Computed values

melt-quenched amorphous Zr$_{21.7}$Ti$_{11.7}$O$_{66.7}$ by r²SCAN with HSE06's shift (remark: a learned potential made the glass) -> calculated E$_{g}$ (Tauc) 4.28 eV, index of refraction (n) for 633 nm light 2.263
melt-quenched amorphous Hf–Si–O–N (24.6 at.% Hf, 13.2 at.% Si, 35.5 at.% O and 26.7 at.% N) by r²SCAN with HSE06's shift (remark: a learned potential made the glass) -> calculated E$_{g}$ (Tauc) 3.79 eV, index of refraction (n) for 633 nm light 2.207
melt-quenched amorphous PTe (atomic ratio P:Te = 15:85) by r²SCAN with HSE06's shift (remark: a learned potential made the glass; this method failed a lab check: Tauc gap, between like materials) -> calculated E$_{g}$ (Tauc) 0.505 eV
melt-quenched amorphous Si$_{23.9}$Sr$_{10.8}$Al$_{2.6}$O$_{62.6}$ by r²SCAN with HSE06's shift (remark: a learned potential made the glass) -> calculated E$_{g}$ (Tauc) 6.47 eV, index of refraction (n) for 633 nm light 1.575